First-principles data

We ran SevenNet-0 (machine-learned potential) on TiRuCoAl [F-43m, no. 216] and found that its longitudinal wave speed c_L in a polycrystal is 6.321 km/s, its shear sound speed (polycrystalline) is 2.893 km/s and its Debye temperature from elastic constants is 408.5 K.
We ran r2SCAN meta-GGA on HfNi2As2 [P-3m1, no. 164] and found that its a-axis length is 3.935 Å and its lattice constant c is 5.898 Å.